First-principles data

## gaseous SiF4(NHMe2), name: (dimethylamine)tetrafluorosilicon
r2SCAN-D4//ωB97X-D3(BJ) results
remark: not checked against measurements; the ion is at best metastable; a dipole-bound anion wouldn't show in this basis
adiabatic electron affinity (the anion is in loosely held pieces): -0.44 eV

## gaseous RuOF3, name: trifluorooxoruthenium
PBE0-D3(BJ)//ωB97X-D3(BJ) results
remark: not checked against measurements; a ground state's spin is unsure
adiabatic electron affinity: 3.36 eV
anion vertical detachment energy: 3.75 eV

## gaseous InMe(NH3), name: ammine(methyl)indium
CCSD(T)//ωB97X-D3(BJ) results
remark: not checked against measurements; the ion is at best metastable; a dipole-bound anion wouldn't show in this basis
adiabatic electron affinity (the anion is in loosely held pieces): -0.04 eV

## gaseous AlH2(NEt2), name: (diethylamido)dihydridoaluminium
r2SCAN-D4//ωB97X-D3(BJ) results
remark: not checked against measurements; the ion is at best metastable
adiabatic electron affinity: 0.16 eV
anion vertical detachment energy: 0.73 eV

## gaseous SiHCl2Br, name: bromodichlorosilane
CCSD(T)//ωB97X-D3(BJ) results
remark: not checked against measurements
adiabatic electron affinity: 0.60 eV
anion vertical detachment energy: 2.63 eV

## gaseous C4H7O2 (SMILES [CH]1COCCO1)
ωB97M-V//ωB97X-D3(BJ) results
remark: not checked against measurements
adiabatic electron affinity: 0.33 eV

## gaseous GaMe2(OEt), name: ethoxodimethylgallium
r2SCAN-D4//ωB97X-D3(BJ) results
remark: not checked against measurements; the ion is at best metastable
adiabatic electron affinity: 0.14 eV
anion vertical detachment energy: 1.02 eV

## gaseous AlMe2(CH2SiMe3), name: dimethyl(trimethylsilylmethyl)aluminium
ωB97M-V//ωB97X-D3(BJ) results
remark: not checked against measurements; the ion is at best metastable
adiabatic electron affinity: -0.06 eV
anion vertical detachment energy: 0.65 eV

## gaseous NEt2, name: diethylaminyl radical
r2SCAN-D4//ωB97X-D3(BJ) results
remark: this method's mean absolute error is over its lab check's limit
adiabatic electron affinity: 0.60 eV

## gaseous Me2SO2, name: dimethyl sulfone
PBE0-D3(BJ)//ωB97X-D3(BJ) results
remark: not checked against measurements; the ion is at best metastable; a dipole-bound anion wouldn't show in this basis
adiabatic electron affinity (the anion is in loosely held pieces): -0.50 eV

## gaseous ZnS, name: zinc monosulfide
PBE0-D3(BJ)//ωB97X-D3(BJ) results
remark: this method's mean absolute error is over its lab check's limit
adiabatic electron affinity: 2.38 eV

## gaseous As(SiMe3)Cl, name: chloro(trimethylsilyl)arsenic
ωB97M-V//ωB97X-D3(BJ) results
remark: not checked against measurements
adiabatic electron affinity: 1.76 eV

## gaseous Ru(dmpd)2, name: bis(2,4-dimethylpentadienyl)ruthenium
PBE0-D3(BJ)//ωB97X-D3(BJ) results
remark: not checked against measurements; the ion is at best metastable
adiabatic electron affinity (the anion is rearranged): -0.22 eV
anion vertical detachment energy (the anion is rearranged): 1.23 eV

## gaseous Hf(NMe2)2, name: bis(dimethylamido)hafnium
PBE0-D3(BJ)//ωB97X-D3(BJ) results
remark: not checked against measurements; more diffuse functions might bind the anion more; the ion is at best metastable
adiabatic electron affinity: 0.09 eV
anion vertical detachment energy: 0.25 eV

## gaseous Li(OAc), name: (acetato)lithium
PBE0-D3(BJ)//ωB97X-D3(BJ) results
remark: not checked against measurements; more diffuse functions might bind the anion more
adiabatic electron affinity: 0.25 eV
anion vertical detachment energy: 0.27 eV

## gaseous CF3CFCl
ωB97M-V//ωB97X-D3(BJ) results
remark: not checked against measurements
adiabatic electron affinity: 2.10 eV

## gaseous nBu, name: butyl radical
CCSD(T)//ωB97X-D3(BJ) results
remark: the ion is at best metastable
adiabatic electron affinity: 0.01 eV

## gaseous PMe2(NCO), name: (isocyanato)dimethylphosphine
CCSD(T)//ωB97X-D3(BJ) results
remark: not checked against measurements; the ion is at best metastable; a dipole-bound anion wouldn't show in this basis
adiabatic electron affinity (the anion is in loosely held pieces): 0.12 eV

## gaseous CoS, name: cobalt monosulfide
B2GP-PLYP-D3(BJ)//ωB97X-D3(BJ) results
remark: not checked against measurements; a ground state's spin is unsure
adiabatic electron affinity: 1.73 eV
anion vertical detachment energy: 1.87 eV

## gaseous RhCp(C2H4)2, name: (cyclopentadienyl)bis(ethylene)rhodium
PBE0-D3(BJ)//ωB97X-D3(BJ) results
remark: not checked against measurements; the ion is at best metastable
adiabatic electron affinity: -0.12 eV
anion vertical detachment energy: 0.53 eV

## gaseous Mo(CF3)F4, name: tetrafluoro(trifluoromethyl)molybdenum
ωB97M-V//ωB97X-D3(BJ) results
remark: not checked against measurements
adiabatic electron affinity: 3.79 eV

## gaseous c-C2H4O, name: ethylene oxide
r2SCAN-D4//ωB97X-D3(BJ) results
remark: not checked against measurements; the ion is at best metastable
adiabatic electron affinity (the anion is rearranged): -0.47 eV
anion vertical detachment energy (the anion is rearranged): 1.61 eV

## gaseous SbH2(NMe2), name: (dimethylamido)dihydridoantimony
PBE0-D3(BJ)//ωB97X-D3(BJ) results
remark: not checked against measurements; the ion is at best metastable
adiabatic electron affinity: -0.12 eV
anion vertical detachment energy: 1.02 eV

## gaseous GeH3F, name: fluorogermane
ωB97M-V//ωB97X-D3(BJ) results
remark: not checked against measurements; the ion is at best metastable
adiabatic electron affinity: -0.41 eV
anion vertical detachment energy: 1.44 eV

## gaseous Zn(NHtBu)2, name: bis(tert-butylamido)zinc
r2SCAN-D4//ωB97X-D3(BJ) results
remark: not checked against measurements; the ion is at best metastable
adiabatic electron affinity: -0.03 eV
anion vertical detachment energy: 0.96 eV

## gaseous SiF3(NH2), name: aminotrifluorosilane
CCSD(T)//ωB97X-D3(BJ) results
remark: not checked against measurements; the ion is at best metastable; a dipole-bound anion wouldn't show in this basis
adiabatic electron affinity: -0.92 eV

## gaseous NCl, name: nitrogen monochloride
PBE0-D3(BJ)//ωB97X-D3(BJ) results
remark: not checked against measurements; the ion is at best metastable
adiabatic electron affinity: 0.57 eV
anion vertical detachment energy: 0.77 eV

## gaseous Ir(Me-amd)(cod), name: (1,5-cyclooctadiene)(N,N'-dimethylacetamidinato)iridium
r2SCAN-D4//ωB97X-D3(BJ) results
remark: not checked against measurements; more diffuse functions might bind the anion more; the ion is at best metastable; a dipole-bound anion wouldn't show in this basis
adiabatic electron affinity: -0.09 eV

## gaseous RuCpH, name: (cyclopentadienyl)hydridoruthenium
PBE0-D3(BJ)//ωB97X-D3(BJ) results
remark: not checked against measurements; a ground state's spin is unsure
adiabatic electron affinity: 0.55 eV
anion vertical detachment energy: 0.75 eV

## gaseous LiMe, name: methyllithium
ωB97M-V//ωB97X-D3(BJ) results
remark: not checked against measurements; more diffuse functions might bind the anion more
adiabatic electron affinity: 0.16 eV
anion vertical detachment energy: 0.15 eV

## gaseous Ni(CO)3(PH3), name: tricarbonyl(phosphine)nickel
B2GP-PLYP-D3(BJ)//ωB97X-D3(BJ) results
remark: not checked against measurements; spin-contaminated
adiabatic electron affinity (the anion is in loosely held pieces): -0.42 eV
anion vertical detachment energy (the anion is in loosely held pieces): 1.03 eV

## gaseous HfI3, name: hafnium triiodide
r2SCAN-D4//ωB97X-D3(BJ) results
remark: not checked against measurements; a ground state's spin is unsure
adiabatic electron affinity: 1.40 eV